Calculated properties

Ti10O19 in C2/m | r2SCAN | ΔEf: -3.27 eV atom⁻¹; vs experiment: Ti10O19 (phase not stated): formation enthalpy -8967.7 kJ/mol, or -3.205 eV/atom (298 K)
Li16BaLa7Al7SiO32 in I-4 | HSE06 | ΔEf: -2.83 eV atom⁻¹
Pb19Ti6RuO14I36 in P3 | r2SCAN | ΔEf: -1.34 eV atom⁻¹
Sc2SbAs in R-3m | r2SCAN | ΔEf: -1.34 eV atom⁻¹
WF4 in P-1 | r2SCAN | ΔEf: -2.55 eV atom⁻¹
Ba2Sc2O5 in P4/mmm | r2SCAN | ΔEf: -3.39 eV atom⁻¹
Zr4Ru2N in Fd-3m | r2SCAN | ΔEf: -0.94 eV atom⁻¹
Cs2Ni33Ge15 in P-3m1 | r2SCAN+rVV10 | ΔEf: -0.24 eV atom⁻¹